Computed values

Mo4SSe3Te4 in P1, #1, neutral V_Te (site 4 of 4), supercell size: 24 atoms, reference: pure elements by HSE (remark: doubtful: it includes the strain energy of another functional's geometry) → defect formation energy 2.30 eV
Si7C3Ge4 in P1, #1, Bi_Si (site 6 of 7), 1 of 14 replaced by r2SCAN+SOC (remark: doubtful: it includes the strain energy of another functional's geometry) → energy of substitution 1.99 eV
Pd14MnHf in P4/mmm, #123, neutral V_Pd (site 1 of 5), supercell size: 32 atoms, reference: pure elements by SevenNet-0 (machine-learned potential) → defect formation energy 1.04 eV
(100)-oriented AgCa2 surface in I4/mmm, #139, 3.7 Å thick film by r2SCAN+SOC → electron work function 3.27 eV
Al2Ga2Pt3IrZr4 in Imm2, #44 by r²SCAN (remark: doubtful: the cell and its end members may not have kept one structure) → energy of mixing ΔE_mix (reference states: Zr2Pt2GaAl and Zr2Ir2GaAl, both in space group P-6m2) -0.535 meV atom⁻¹
TiInAgS3, (010) thin film, ~8 Å thick, indexed on the ordered crystal's axes, outermost In replaced by Hg by HISS (remark: doubtful: this k-mesh is coarse for a metal) → electron work function 5.14 eV
Hf4S7Te in Pm, #6, Bi_Te, 1 of 4 replaced by r2SCAN+D3(BJ) → energy of substitution 1.79 eV
InCaClBr2 in Cmcm, #63, neutral V_Cl, supercell of 30 atoms by r2SCAN+rVV10 → average outward breathing displacement of the defect's nearest neighbours 0.023 angstrom, max. displacement of host atoms 0.468 angstrom